Computed values

We ran hybrid DFT (HSE06) on Pd substituting for Al in RuAl2 [I4/mmm] (25% Pd) and found that its calculated E<sub>LUMO</sub> − E<sub>HOMO</sub> is 0.000 eV.
We ran AM05 on O-site As (As<sub>O</sub>) (site 1 of 3) in Mg<sub>3</sub>V<sub>2</sub>O<sub>8</sub> [Cmce] (on 1 of 16 sublattice sites) and found that its total spin magnetic moment of the cell is 1 μB and its largest on-site spin moment is 0.528 μB.
We ran DFT (r2SCAN) on a neutral O interstitial (O<sub>i</sub>) in WCu<sub>4</sub> [Pm] (30 atoms/cell) and found that its largest host-atom relaxation distance is 2.077 Å.
We ran DFT (r2SCAN) on CdInAsS [R3m] and found that its volume per atom is 27.0 A^3/atom.
When a neutral Si-on-Ge antisite defect (Si<sub>Ge</sub>) (site 2 of 2) in Ge<sub>2</sub>Si<sub>3</sub>C<sub>3</sub> [Pm] (32 atoms/cell) is calculated with DFT (PBEsol), the DOS within ~0.4 eV of E<sub>F</sub> is 0.156 states/eV per atom.
We ran DFT (r2SCAN) on a neutral N vacancy defect (v<sub>N</sub>) (site 2 of 3) in In<sub>5</sub>AlN<sub>3</sub>As<sub>3</sub> [Cm] (36 atoms/cell) (remark: doubtful: the result may have an error that comes from the set-up or the analysis) and found that its mean outward relaxation of the nearest neighbours around the defect is 0.268 Å.
When the (110) surface of ZrAgZn2 [Fm-3m] (6.8 Å film) is calculated with hybrid DFT (HSE06) (remark: doubtful: it includes the strain energy of another functional's geometry), the γ<sub>surf</sub> is 1.43 J/m².
When vanadium-site Si (Si<sub>V</sub>) in L12 VRh<sub>3</sub> (on 1 of 8 sublattice sites) is calculated with hybrid DFT (HSE06), the DOS within ~0.4 eV of E<sub>F</sub> is 0.404 states/eV per atom.
We ran DFT (PBEsol) on a neutral Rh-on-Hf antisite defect (Rh<sub>Hf</sub>) in HfIrRh<sub>2</sub> [P4/mmm] (32 atoms/cell) and found that its DOS within ~0.4 eV of E<sub>F</sub> is 0.838 states/eV per atom.
We ran PBEsol+DMFT on MgCo2B2 [I4/mmm] and found that its maximum long-time d-shell magnetic moment in the paramagnetic phase is 0.028 μB, its maximum instantaneous local moment of a d shell is 1.375 μB and its ratio of the quasiparticle effective mass to the band mass is 1.238.
When Nb-site Ge (Ge<sub>Nb</sub>) in cubic BaNbO<sub>3</sub> (7.14% Ge doping) is calculated with DFT (r2SCAN), the lattice parameter along the a axis is 4.088 Å, the mean distance between the dopant and its 6 nearest neighbours is 1.949 Å and the relative change in volume per atom is -0.897 %.
We ran DFT (PBEsol) on Al-site Cd (Cd<sub>Al</sub>) in δ-LiAlO<sub>2</sub> (on 1 of 10 sublattice sites) and found that its calculated maximum bandgap in the neighbourhood of the Fermi energy is 4.840 eV and its calculated E<sub>LUMO</sub> − E<sub>HOMO</sub> is 0.146 eV.